r2SCAN on r2SCAN+rVV10 geometries gives a surface Ir atom (bonded to 9 Ir, and to S of the adsorbate; 0.3 Å above the adsorbate-free surface's top heavy atom) beside reacted SF6 (split into F3S (on Ir) and 3 × F (on Ir)) on clean Ir(111) surface (coverage 0.98 per nm²) (remark: other products may be lower) a ground-state partial charge on Ir from Bader analysis of 0.00 e and a Bader charge on core-ionised Ir, counting the hole's positive charge of -0.16 e.